Computed values

With HSE06, we obtain for Cs2GeBr6 (Fm-3m) a computed lowest direct bandgap of 1.80 eV. With HSE06, we obtain for BeCs3H5 (No. 140) a computed lowest direct bandgap of 3.67 eV. With HSE06, we obtain for Na2O (No. 225) a computed lowest direct bandgap of 3.50 eV. Calculations on Sn6SiF16 (No. 15) with HSE06 yield a computed lowest direct bandgap of 4.77 eV.